First-principles data

harmonic transition-state theory on optB88-vdW//rev-vdW-DF2 gives the reaction Ru(C2H5)Cp(CO)2* → Ru(cyclo[CCHCHCHCH])(C2H5)(CO)2* + H* on Ru(10-15) precovered with 8.9 O per nm² (1.69 nm² cell) (remark: the same calculation in rev-vdW-DF2 missed its lab check on clean surfaces' barriers; the layer rearranges into a higher form than its reference, and a lower one may exist; the layer has a lower arrangement that the search missed; the search may have missed a lower arrangement of the layer; may be too fast, as any rise to the separated fragments isn't counted) a log10 of the forward rate constant in s⁻¹ at 200 °C of 6.0, a log10 of the forward rate constant in s⁻¹ at 300 °C of 7.3 and a log10 of the forward rate constant in s⁻¹ at 400 °C of 8.2.
harmonic transition-state theory on optB88-vdW//rev-vdW-DF2 predicts that bond cleavage in HCOOH* to yield HCOO* and H* on Rh(111) with an acetylacetonate adlayer of 1.3 ligands nm⁻² (1.57 nm² cell, acac: acetylacetonate) (remark: the same calculation in rev-vdW-DF2 missed its lab check on clean surfaces' barriers) has a log10 of the forward rate constant in s⁻¹ at 200 °C of 10.3, a log10 of the forward rate constant in s⁻¹ at 300 °C of 10.8, a log10 of the forward rate constant in s⁻¹ at 400 °C of 11.2 and a log10 of the reverse rate constant in s⁻¹ at 300 °C, per site at unit coverages of 5.3.
harmonic transition-state theory on optB88-vdW//rev-vdW-DF2 gives the reaction IrCp(CO)2* → Ir(CO)2* + (Cp)* on Ir(111) precovered with 3.7 NH per nm² (1.61 nm² cell) (remark: the same calculation in rev-vdW-DF2 missed its lab check on clean surfaces' barriers; an adsorbate's ring lies on the surface, and has nearly left its metal; the layer has a lower arrangement that the search missed; the search may have missed a lower arrangement of the layer; may be too fast, as any rise to the separated fragments isn't counted) a log10 of the forward rate constant in s⁻¹ at 200 °C of 9.3, a log10 of the forward rate constant in s⁻¹ at 300 °C of 10.1 and a log10 of the forward rate constant in s⁻¹ at 400 °C of 10.7.
harmonic transition-state theory on r2SCAN+rVV10//rev-vdW-DF2 gives the reaction MoO2I2* → MoO2I* + I* on Mo(321) precovered with 10.8 H per nm² (1.11 nm² cell) (remark: the same calculation in rev-vdW-DF2 missed its lab check on clean surfaces' barriers; the layer rearranges into a higher form than its reference, and a lower one may exist; it may split as it lands; may be too fast, as any rise to the separated fragments isn't counted) a log10 of the forward rate constant in s⁻¹ at 200 °C of 11.5, a log10 of the forward rate constant in s⁻¹ at 300 °C of 11.7 and a log10 of the forward rate constant in s⁻¹ at 400 °C of 11.9.
harmonic transition-state theory on RPBE//rev-vdW-DF2 predicts that the step in which surface-bound Al(CH3CH(CH2)CH3)3 and RuCl4 react to leave Al(CH3CH(CH2)CH3)3Cl and RuCl3 bound to the (110) face of RuAl terminated by aluminum and ruthenium (remark: only an estimate, as no saddle converged; further bonds break past the saddle) has a lg(kf/s⁻¹) at 200 °C, site-normalised, unit coverages of -4.5, a lg(kf/s⁻¹) at 300 °C, site-normalised, unit coverages of -1.4, a lg(kf/s⁻¹) at 400 °C, site-normalised, unit coverages of 0.8 and a log10 of the reverse rate constant in s⁻¹ at 300 °C, per site at unit coverages of 6.0.